Within r²SCAN with HSE06 band edges, a substitutional Li impurity at the Sr site (LiSr) in Al2 Ge1 O6 Sr1 [C2/c] (optimal growth conditions for forming the defect) (remark: further charges may be stable) is found to have a formation energy with Fermi level at valence band top (charge 0) of 2.69 eV and a formation energy with Fermi level at valence band top (charge -1) of 4.18 eV.
Within r²SCAN with HSE06 band edges, a substitutional Mg impurity at the Cu site (MgCu) in Cu1 In1 S5 Zn3 [P1] (1a site (0.5, 0.87, 0.4), most favorable growth conditions for the defect) (remark: further charges may be stable) is found to have a formation energy with Fermi level in mid gap of 0.14 eV.
CuHgSeBr [Pmma] was studied in r²SCAN+rVV10 with HSE06 band edges, where its p type limit above valence band equals 0.32 eV and its n type limit below conduction band equals 0.89 eV.
A dilute Nb solute in BaAg2Sn2 [I4/mmm] was studied in r²SCAN (remark: it replaces Ag; with a chemical potential of -0.04 eV for the replaced atom), where its heat of solution from its element equals 1.06 eV.
Within r²SCAN, a neutral vacancy on the Ru sublattice (VRu) in Co1 Ru3 [P$\bar{6}$m2] (Wyck. 2h, x/a = 1/3, y/b = 2/3, z/c = 0.25, Ru-rich chemical potentials) is found to have a unrelaxed formation energy of 2.50 eV and a change of net moment of 0.4 μB.
The (0001) surface of Bi1 In1 S2 [R$\bar{3}$m] (terminated by S over In) was studied in r²SCAN+rVV10, where its work function equals 7.1 eV.
Mg on Ti's site next to Y on Ti's site in anatase TiO2 [I41/amd] was studied in HSE06 (remark: the host may rearrange around Mg_Ti–Y_Ti(+1); a lower state of Mg_Ti–Y_Ti(+1) may be missing; shallow levels aren't counted), where its highest stable charge equals 1 e.
Within DD-RSH-CAM, Cu on the Zn site (CuZn) in kesterite copper zinc germanium sulfide [I$\bar{4}$] (remark: further charges may be stable) is found to have a transition level above valence band (0/-1) of 1.06 eV and a transition level below conduction band (0/-1) of 1.37 eV.
The (101) surface of Ca1 Co1 N1 [P4$_2$/mmc] (terminated by a half layer of Co over Ca) was studied in r²SCAN, where its moment within spheres of topmost atoms (Co) equals 1.75 μB.
Within r²SCAN with HSE06 band edges, a vacancy on the Mg sublattice (VMg) in wurtzite-derived Mg$_2$PN$_3$ (remark: further charges may be stable) is found to have a transition level above valence band (-1/-2) of 1.61 eV and a transition level below conduction band (-1/-2) of 3.45 eV.
A dilute substitutional Zr impurity at the Nb site (ZrNb) in WC-type niobium nitride was studied in r²SCAN, where its heat of solution at saturation equals 0.99 eV and its change of volume equals 2.5 Å³ per solute atom.
A random alloy of Cd$_{0.364}$Mg$_{0.636}$Se [P6$_3$mc] was studied in r²SCAN+rVV10, where its mixing energy equals 2.3 meV/atom, its interaction parameter equals 0.019 eV per shared site, its density equals 4.18 g/cm³ and its volume above Vegard's law equals -0.1 %.
The complex formed by interstitial H and a substitutional Si impurity at the La site (H$_\text{i}$–Si$_\text{La}$) in A-type lanthanum oxide was studied in r²SCAN, where its metastable transition level above valence band (+2/+1) equals 3.83 eV and its metastable transition level above valence band (+1/0) equals 1.70 eV.
Within r²SCAN with HSE06 band edges, Al on Sn's site in TiSnO4 [I41md] is found to have a zero phonon line (electron capture at charge 0) of 2.77 eV, a relaxation energy (electron capture at charge 0) of 1.07 eV, a mean phonon energy (electron capture at charge 0) of 57 meV, a lower bound on the Huang Rhys factor (electron capture at charge 0) of 18.9, a classical barrier to nonradiative capture (electron capture at charge 0) of 0.67 eV and an emission peak if radiative (electron capture at charge 0) of 1.70 eV.
The (001) surface of Ba5Nb2O9(O2) [C2/c] (ending in half a plane of O over Ba) was studied in r²SCAN, where its filled surface states above valence top equals 0.18 eV and its tensile surface stress averaged over directions equals 0.9 N/m.
A self-trapped hole in Ba3 S7 Sb2 [C2/c] was studied in r²SCAN+rVV10, where its trapping energy equals 0.24 eV, its level above valence band equals 0.64 eV and its distortion energy equals 0.40 eV.
Within r²SCAN+U, a random alloy of GdTi$_{0.75}$Fe$_{0.25}$O$_3$ [Pnma] is found to have a formation energy of -3.4 eV per atom.
Within DD-RSH-CAM, a vacancy on the Cd sublattice (VCd) in ordered CdTe$_{0.5}$Se$_{0.25}$S$_{0.25}$ [I$\bar{4}$2m] is found to have a transition level above valence band (+2/0) of 0.45 eV, a transition level below conduction band (+2/0) of 1.31 eV, a transition level above valence band (0/-1) of 0.94 eV, a transition level below conduction band (0/-1) of 0.82 eV, a transition level above valence band (-1/-2) of 1.09 eV and a transition level below conduction band (-1/-2) of 0.67 eV.
Hf1 S4 Te1 [C2/m] was studied in r²SCAN+rVV10, where its layer electron affinity equals 4.67 eV, its layer thickness between outermost nuclei equals 2.95 Å, its layer strain when freed equals 0.0 %, its layer spacing in the crystal equals 5.86 Å and its shortest contact between layers equals 3.58 Å.
A dilute As solute in Al1 Co2 Mn1 [Fm$\bar{3}$m] was studied in r²SCAN (remark: it replaces Al), where its heat of solution at saturation equals -0.42 eV and its change of volume equals 0.9 Å³ per solute atom.
Within HSE06, a vacancy of Sb next to interstitial H in zinc-blende GaSb [F-43m] (remark: v_Sb–H_i(-1) can rearrange into a lower defect; v_Sb–H_i can rearrange into a lower defect; shallow levels aren't counted) is found to have a lowest stable charge of -1 e.
The (001) surface of Co1 Cu1 O8 P2 [P2$_1$/m] (terminated by O over P) was studied in r²SCAN (remark: The electron affinity lies outside the usual range, so it may be wrong), where its surface energy equals 0.8 J/m².
The complex formed by interstitial Li and a substitutional Ti impurity at the Hf site (Li$_\text{i}$–Ti$_\text{Hf}$) in m-hafnium oxide was studied in r²SCAN, where its binding energy (positive if they attract) (Ti_Hf(0) + Li_i(+1) → Ti_Hf–Li_i(+1)) equals 0.37 eV, its binding energy (positive if they attract) (Ti_Hf(-1) + Li_i(+1) → Ti_Hf–Li_i(0)) equals 0.76 eV and its binding energy (positive if they attract) (Ti_Hf(-2) + Li_i(+1) → Ti_Hf–Li_i(-1)) equals 1.15 eV.
The Ga self-interstitial (Ga$_\text{i}$) in silver gallium telluride (AgGaTe$_2$) [I$\bar{4}$2d] (optimal growth conditions for forming the defect) was studied in r²SCAN+rVV10 with HSE06 band edges, where its formation energy with Fermi level in mid gap equals 1.76 eV.